Computed values

AlGaNP(112̄0) surface (P3m1), 3.5 Å thick layer; HSE06; CBM depth below vacuum 2.9 eV
Sb4SeS3I4 (Pm); RPBE; calculated electronic band gap 1.3 eV
GeSb2Te4 (R3m), sheet, 1 layer; r2SCAN+rVV10; formation energy per atom -0.1 eV per atom
rhombohedral GeTe(112̄0) surface, 6.3 Å thick layer; RPBE; CBM depth below vacuum 4.2 eV; vs measured: GeTe (R3m): electron affinity 4.2 eV (2e+20 carriers per cm³, from Al-Al2O3-GeTe junction, tunnelling)
ZnGaInO₄(112̄0) surface (R3m), 6.6 Å thick layer; AM05 (remark: doubtful: it includes the strain energy of another functional's geometry); surface energy σ 1.1 J m-2
Al₂InScO₆ (R3); PW91; volume 10 Å3/atom
L10 NiPt (P4/mmm), (110) surface, 9.6 Å film; LDA (VWN); density of states within about 0.2 eV of the Fermi energy 1.770 states/eV per atom; spin polarization near EF -48.92 %; largest single-site spin moment (m_max) 0.764 Bohr magnetons
PtTaSe₄ (C2/c); PBE+D3(BJ); mean separation ⟨d⟩ between platinum and its 6 closest neighbors 2.565 Å
zinc-blende Si₀.₅Ge₀.₅(1 1 0) surface, d_slab = 11.8 Å, hydrogen termination; HSE06@PBE; calculated electronic band gap 1.6 eV; vs measured: Si0.5Ge0.5 (alloy, amorphous): optical gap 1.43 eV (film, hydrogenated a-Si,Ge:H, about 50 at.% Ge, magnetron sputtered, Tauc plot)
AlIn₄PAs₄ (R3m); PET-MAD-S 1.6 (machine-learned potential); volume 27 Å3/atom
Zn₅CdS₃Se₃ (P3m1), P atom occupying a S lattice site (P_S) (site 2 of 3), 1-in-9 replacement; r²SCAN; length of lattice vector a 3.942 Å; lattice constant c 19.64 Å; doped-site bond distance d_avg, averaged over the 4 nearest neighbours 2.312 Å; relative change in mean atomic volume -0.017 %
TaNbW2Mo2 (Amm2), (010) surface, 9.0 Å film; LDA; density of states within about 0.2 eV of the Fermi energy 0.722 states/eV per atom
Pd₄CoFe (Cm); PBEsol; net spin moment 1.0 μ_B/atom
1T-HfS2 (P-3m1), sheet, 3 layers; PBE; calculated lowest direct bandgap 1.946 eV
WS₂, neutral S vacancy (V_S) in a sheet, 36-atom cell, S-rich growth conditions; PBEsol; ΔEf 3.1 eV
Ti₃TaSi₃Ge (Pmm2), Nb atom occupying a Ti lattice site (Nb_Ti) (site 1 of 3), 1-in-12 replacement; PBE; density of states within about 0.4 eV of the Fermi energy 0.588 states/eV per atom
SnSi₅Ge₆ (Pm), neutral Si vacancy (V_Si) (site 5 of 5), pure-element reservoirs, 24-atom supercell; PBE (remark: doubtful); ΔEf 2.0 eV
InAlN2 (P3m1), Sn substituting for Al, 1 in 9; LDA; energy of substitution 3.5 eV
hexagonal close-packed Ti(0001) surface, 9.3 Å thick layer; r²SCAN (remark: doubtful: it includes the strain energy of another functional's geometry); surface energy σ 2.2 J m-2; vs measured: Ti (P63/mmc): mean surface energy 1.7 J/m²
ordered Sn₀.₅Ge₀.₅(0001) surface (R3̄m), d_slab = 14.4 Å, hydrogen termination; r²SCAN; CBM depth below vacuum 4.5 eV
TiZr₂HfO₈(0 1 0) surface (Cmmm), 10.3 Å thick layer; PBE; CBM depth below vacuum 5.3 eV
NaLiV2O6 (C2/c); PBE (remark: doubtful: the cell and its end members may not have kept one structure); formation energy referenced to the C2/c phases of NaVO₃ and LiVO₃ -5.988 meV per atom
PtNi2 (P-3m1), (10-11) surface, 6.4 Å film; PBE; vacuum work function 4.7 eV
ordered NiSi₀.₅Ge₀.₅(1 1 0) surface (Pmc2₁), 8.7 Å thick layer; rev-vdW-DF2; density of states within about 0.2 eV of the Fermi energy 0.372 states/eV per atom
PtHg2GaPb2 (R-3m), (11-20) surface, 9.5 Å film; PBE; density of states within about 0.2 eV of the Fermi energy 0.416 states/eV per atom
rock-salt ScN (Fm-3m), S substituting for N, 1 in 16; PBE (remark: doubtful: it includes the strain energy of another functional's geometry); energy of substitution 1.0 eV
CuCo (Pmmn); PBEsol; volume 11 Å3/atom
Li₁₅Si₄ (I4̄3d), neutral Li vacancy (V_Li) (13-fold site), 38-atom cell, Li-rich growth conditions; PBE (remark: doubtful: it includes the strain energy of another functional's geometry); ΔEf 1.3 eV
alpha-AgF2 (Pbca), sheet, 2 layers; LDA (remark: doubtful); density of states within about 0.2 eV of the Fermi energy 0.597 states/eV per atom
ordered Ge₁.₅Si₁.₅N₄ (R3), neutral Si vacancy (V_Si), pure-element reservoirs, 28-atom supercell; SCAN (remark: doubtful: it includes the strain energy of another functional's geometry); ΔEf 9.9 eV
AuSe(0 1 0) surface (C2/m), 7.5 Å thick layer; LDA; density of states within about 0.2 eV of the Fermi energy 0.313 states/eV per atom
2H-LiNbS2 (P63/mmc), neutral Nb vacancy, 32-atom cell; PBE; average outward movement of the atoms coordinating the defect site 0.020 Å; maximum change in position of a host atom 0.114 Å